crystal  case  functional  remark  result
(101) surface of α-cristobalite SiO2 with 4.9 Q³ silanols/nm²  band of the O-H stretch of weakly hydrogen-bonded OH bonded to Si (the higher in wavenumber of 2 such; 2 modes per cell) at the reacting site before the step O-H* + Hf(MeCp)2Me(OMe) → O-Hf(MeCp)Me(OMe)* + MeCpH, simulation cell of 1.6 nm²  r2SCAN+rVV10  -  avg. bond length (stretching bonds) 0.964 Å; Cartesian interatomic force constant along the bond 48.9 eV/Å²; HB length (H...O) 2.55 Å
zinc-blende GaAs  H–As defect pair (H_i–As_Ga), total spin moment of 0 μB in the +1 charge state and 1 μB in the 0 charge state, with a metastable structure in the +1 charge state  HISS  one charge is never the lowest (negative U); such values missed their lab check  vertical PL energy, conduction band electron captured by the defect at q = +1 0.76 eV; E_opt (vertical), electron photoionization to the conduction band from charge 0 1.06 eV; vertical photoluminescence energy for hole capture at charge 0 0.66 eV; vertical optical ionization energy, hole to the valence band, initial charge state +1 0.96 eV